First-principles data

BaSrZr2O6 (space group Pmm2) / rigid-ion Morse (force field) (remark: doubtful) / energy relative to the I-42m structure -0.76 meV/atom
Cu2ZnTiS4 (space group I-4) / MACE-MPA-0 (machine-learned potential) / energy relative to the I-42m structure 0.94 meV/atom
defect chalcopyrite cadmium indium selenide (space group I-4) / PBE / energy relative to the I-42m structure -2.77 meV/atom